Simulation summary

According to r2SCAN+rVV10, TlPbI3 (space group Cmcm, no. 63) has an E_f of -0.73 eV per atom.
At the r2SCAN+rVV10 level, Tl2CdSnTe4 (space group I-42m, no. 121) (T = 300 K) shows an upper cut-off frequency enclosing 50% of the integrated spectral thermal conductivity κ(ω) of 22 cm-1 and an upper cut-off frequency enclosing 90% of the integrated spectral thermal conductivity κ(ω) of 82 cm-1.